Computed values

DFT-LDA run on lanthanum nitride (LaN) (P6_3/mmc), on the lattice of YN finished: electronic density of states near the Fermi level (within about 0.2 eV) = 0.304 states/eV per atom, average Fermi velocity = 4.091 10⁵ m/s
HSEsol run on TiVTaC3 (Imm2) finished: electronic density of states near the Fermi level (within about 0.2 eV) = 0.282 states/eV per atom
HSE run on ZrPt2Se4Te2 (P-3m1) finished: electronic density of states near the Fermi level (within about 0.2 eV) = 0.157 states/eV per atom
GGA-PBEsol run on AgCuNi2O4 (P-6m2) finished: electronic density of states near the Fermi level (within about 0.2 eV) = 0.553 states/eV per atom, DOS spin polarization near E_F = 69.57 %, Voigt–Reuss–Hill shear modulus = 39.27 GPa, Hill-averaged Young's modulus = 109.5 GPa, C11 = 203.5 GPa, C12 = 128.5 GPa
WC run on TiCu2Al3 (Pm) finished: electronic density of states near the Fermi level (within about 0.2 eV) = 0.390 states/eV per atom
HISS+SOC run on Ta (Im-3m) finished: electronic density of states near the Fermi level (within about 0.2 eV) = 1.018 states/eV per atom, average Fermi velocity = 6.969 10⁵ m/s
r²SCAN run on AuZn3 (Pm-3m) finished: electronic density of states near the Fermi level (within about 0.2 eV) = 0.231 states/eV per atom, average Fermi velocity = 13.95 10⁵ m/s
BLYP run on CrAg3Se4 (P-43m) finished: electronic density of states near the Fermi level (within about 0.2 eV) = 0.540 states/eV per atom, DOS spin polarization near E_F = 53.72 %, maximum atom-resolved spin moment = 1.595 μB
r²SCAN run on Ti2Cr (Cmcm), at 8 GPa finished: electronic density of states near the Fermi level (within about 0.2 eV) = 1.261 states/eV per atom
r²SCAN run on TiAl3-type NbGa3, -0.8% uniaxial strain along [001] finished: electronic density of states near the Fermi level (within about 0.2 eV) = 0.135 states/eV per atom, ab-plane unscreened plasma frequency = 2.099 eV, (ρλ)_avg over directions = 52.68 10⁻¹⁶ Ω m², basal-plane resistivity scaling figure of merit (ρ_0λ) = 59.10 10⁻¹⁶ Ω m², product of resistivity and electron mean free path along the c direction = 43.27 10⁻¹⁶ Ω m², strain energy per atom = 0.808 meV per atom
HSE run on TaCo2As2 (P-3m1) finished: electronic density of states near the Fermi level (within about 0.2 eV) = 0.381 states/eV per atom, Voigt–Reuss–Hill shear modulus = 79.64 GPa, Hill-averaged Young's modulus = 211.0 GPa, C11 = 306.0 GPa, C12 = 144.4 GPa, C13 = 149.9 GPa
TPSS run on YMo2Al4 (I4/mmm) finished: electronic density of states near the Fermi level (within about 0.2 eV) = 0.492 states/eV per atom